DFT results

When the potassium lithium niobium oxide KLiNb2O6 [R32] is calculated with GGA-PBE (remark: doubtful: it includes the strain energy of another functional's geometry), the E_f is -2.5 eV per atom. When GeCSi10 [Cm] (sheared by +1.12% between the [010] and [001] axes) is calculated with r²SCAN, the calculated smallest direct gap is 0.169 eV. When CuSbTe2 [R3m] is calculated with DFT-LDA, the atomic volume is 30 Å³ per atom. When the magnesium titanium oxide MgTiO3 [P4mm] (under 15 GPa pressure) is calculated with GW (G₀W₀@PBE), the calculated bandgap is 3.9 eV. In the lab, MgTiO3 (geikielite, R-3) at ambient pressure shows a band gap of 3.7 eV.